Simulation summary

Formula & Symmetry & Functional & Calculated optical band gap (G0W0-BSE) [eV] & Lowest G₀W₀-BSE excitation energy at Q = 0 [eV] & Calculated exciton binding energy E$_b$ accounted for in the optical band gap [eV] \\
\hline
Sr$_5$O$_4$Te & Cmcm, #63 & G0W0 with the Bethe-Salpeter equation (from r2SCAN) & 3.22 & 3.26 & 0.35 \\